CoBeGe (F-43m) by a learned potential, harmonic, on a structure that the potential relaxed and DFT didn't -> lowest zone-center optical phonon frequency (MLIP, imaginary shown as negative) 261 cm-1, MLIP highest zone-center phonon frequency without the non-analytical correction 329 cm-1, lowest phonon frequency at cell-doubling wavevectors from a machine-learning potential (negative if imaginary) -76 cm-1, most negative phonon frequency (MLIP, 0 if no imaginary modes) -90 cm-1, highest phonon frequency from a machine-learned interatomic potential 353 cm-1
tetragonal ordered Hf₀.₅Zr₀.₅O₂ (I4̄m2, No. 119) by DFT-HSE06 -> calculated min. direct gap 5.60 eV
monoclinic Hg₂Se₅ (C2, No. 5) by r2SCAN+rVV10 -> G 13 GPa, Young's modulus (Y) 33 GPa
MgGa2GeP4 (I-42m), (102) surface by DFT-r2SCAN -> E_surf 0.85 J m⁻²
2H-LiNbSe₂ by DFT-r2SCAN -> bulk modulus K 72 GPa
hexagonal KBa₆Ag₃Te₁₄ (P6₃/mcm, No. 193), (112̄2) surface by r2SCAN+rVV10 -> E_surf 0.53 J m⁻²
monoclinic Sc₂SnS₅ (C2/m, No. 12) by a learned potential, at 300 K with vibrations, on a structure that the potential relaxed and DFT didn't -> vibrationally corrected equilibrium volume at 300 K (machine learning interatomic potential) 22.14 Å³/atom
tetragonal NaLaO₂ (sodium lanthanum oxide) (I4₁/amd, No. 141) by r2SCAN+rVV10 -> magnetic moment 0.00 Bohr magnetons per atom
tetragonal Ge₂AsO₆ (P4₂/mnm, No. 136) by DFT-r2SCAN -> crystallographic density Dx 5.93 g cm⁻³, energy above the lowest-energy combination of other phases 174 meV atom⁻¹, cohesive energy (E_coh) 4.53 eV atom⁻¹, DOS at EF 0.20 per eV per atom
cubic TaNb₃C₄ (Pm3̄m, No. 221) by PBEsol with the coupling to phonons -> electronic heat capacity coefficient γel 11.61 mJ/(mol K²)
hexagonal SrCo₂Al₉ (P6/mmm, No. 191) by DFT-r2SCAN -> crystallographic density Dx 3.58 g cm⁻³, energy above the lowest-energy combination of other phases -53 meV atom⁻¹, cohesive energy (E_coh) 4.03 eV atom⁻¹, DOS at EF 0.13 per eV per atom [experiment: density 3.49 g/cm³ (single crystal, measured density)]
TiVO4 (Cmmm) by DFT-r2SCAN (remark: the magnetic order is undecided) -> magnetic moment 0.17 Bohr magnetons per atom
beta-chromium phosphate (Cmcm, No. 63), (010) surface by r2SCAN+U -> E_surf 1.12 J m⁻²
orthorhombic Cs₂HgSiTe₄ (Fddd, No. 70) by r2SCAN+rVV10 -> bulk modulus K 13 GPa
orthorhombic Li₃Mg₃Pd₃Si₂P (Imm2, No. 44) by DFT-r2SCAN -> mean imaginary relative permittivity ε″ due to interband transitions in the 800–2500 nm range 16.2, spectrally averaged (700–1350 nm) volume-normalised absorption of a small nanosphere in water 17.7 μm² per μm³, spectrally averaged (400–700 nm) volume-normalised absorption of a small nanosphere in water 9.8 μm² per μm³
Zn2Si2As3P (C2) by Boltzmann equation in r2SCAN -> coherence fraction κC/(κP + κC) at 300 K from r2SCAN BTE calculations 0.28 %, anisotropy factor κ_lat(max)/κ_lat(min) at T = 300 K from the BTE with the r2SCAN meta-GGA 1.11, minimum over directions of the lattice thermal conductivity κl at 300 K from r2SCAN Boltzmann transport 19.83 W m-1 K-1, mean fractional phonon linewidth at T = 300 K from r²SCAN Boltzmann transport calculations 0.65 %, average lattice thermal conductivity at 300 K (r2SCAN) 20.8 W m-1 K-1